With optB88-vdW//rev-vdW-DF2, we obtain for the elementary step CH3CC* + * → CH2CC* + H* on NiSi2(111) with Si termination (remark: not checked against measurements) a Δ_rE for separately adsorbed species of 0.20 eV.

Calculations on the reaction Ga(CH3)3(g) → Ga(CH3)2* + CH3* (dissociative adsorption; Ga(CH3)2 goes to the As atom and CH3 to the Ga atom) at two bonded surface atoms (bare Ga and bare As) on clean Al0.5Ga0.5As (110) facet (in-plane supercell area 1.36 nm²) with RPBE//r2SCAN+rVV10 (remark: not checked against measurements; one random arrangement of the alloy) yield an E(product) − E(separated reactants) of -0.10 eV.

With rev-vdW-DF2, we obtain for CH3N(C)CH2* -> CH2N(C)CH2* + H* on δ-Ni2Si(100) with Ni termination, in the b < a < c setting (remark: not checked against measurements) a Δ_rE for separately adsorbed species of 0.35 eV.

With optB88-vdW//r2SCAN+rVV10, we obtain for the reaction H2 → H* + H* (on the surface's metal atoms) on bare tetragonal W2N(001), of the β-Mo2N type (in-plane cell area 1.46 nm²) (remark: not checked against measurements; its electronic state is in doubt; the slab has a lower form) a reaction energy from the separated reactants to the adsorbed products, with the surface annealed of -1.13 eV.

With RPBE//rev-vdW-DF2, we obtain for the reaction Mo(N(CH3)2)* + O* → Mo(CH3NCH2)* + OH* on Mo(110) (remark: this method puts whole depositions too far uphill) a Δ_rE for separately adsorbed species of 0.56 eV.

With r2SCAN+rVV10//rev-vdW-DF2, we obtain for the reaction Me-amd* + HI* → HMe-amd* + I* on Rh(111) (HMe-amd: N,N'-dimethylacetamidine, Me-amd: N,N'-dimethylacetamidinate) (remark: not checked against measurements; the slab's lower magnetic state isn't used) a Δ_rE for separately adsorbed species of -2.19 eV.

With optB88-vdW//rev-vdW-DF2, we obtain for RuO4(a) → RuO3(a) + O(a) on the Ru(0001) facet (remark: this method puts whole depositions too far uphill) a Δ_rE for separately adsorbed species of -1.20 eV.

Calculations on the elementary step CH3OH* + * → CH2OH* + H* on Al3Ta(110) with Al termination with RPBE//rev-vdW-DF2 (remark: not checked against measurements) yield a Δ_rE for separately adsorbed species of 0.50 eV.